Calculated properties

* ordered Hf<sub>0.5</sub>Zr<sub>0.5</sub>MoN<sub>2</sub> (#25), (001) in-plane biaxial strain of +2%: r²SCAN density of states within about 0.2 eV of the Fermi energy 0.245 states/eV per atom, energy relative to the unstrained structure 16.01 meV atom⁻¹, mean in-plane stress (negative in compression) 11.59 GPa
* CCrSiZr (#160): PBEsol density of states within about 0.2 eV of the Fermi energy 0.639 states/eV per atom, average Fermi velocity 2.093 10⁵ m/s
* Sn-Al compound SnAl<sub>2</sub> (#164), using the GaAl<sub>2</sub> cell parameters: PBEsol density of states within about 0.2 eV of the Fermi energy 0.424 states/eV per atom
* bcc Ta, (110) in-plane biaxial strain of +1.5%: TPSS density of states within about 0.2 eV of the Fermi energy 1.369 states/eV per atom, average Fermi velocity 5.820 10⁵ m/s, mean in-plane stress (negative in compression) 4.155 GPa
* CGa<sub>2</sub>O (#187): PBEsol density of states within about 0.2 eV of the Fermi energy 0.097 states/eV per atom, Hill-averaged shear modulus G<sub>H</sub> 67.59 GPa, Young's modulus (Voigt–Reuss–Hill average) 177.0 GPa, c<sub>11</sub> 237.4 GPa, c<sub>12</sub> 154.9 GPa, c<sub>13</sub> 94.36 GPa
* Pt-Cu-Sn compound PtCuSn<sub>2</sub> (#164), (0001) in-plane biaxial strain of -0.8%: PBE density of states within about 0.2 eV of the Fermi energy 0.347 states/eV per atom, average Fermi velocity 9.417 10⁵ m/s
* Ti-Ru-Pt-Al compound Ti<sub>2</sub>Ru<sub>4</sub>PtAl<sub>3</sub> (#160), under uniaxial strain of -1.5% in the [0001] direction: PBEsol density of states within about 0.2 eV of the Fermi energy 0.338 states/eV per atom
* RbCuAl2O4 (P-6m2), at 9 GPa: PBE density of states within about 0.2 eV of the Fermi energy 0.151 states/eV per atom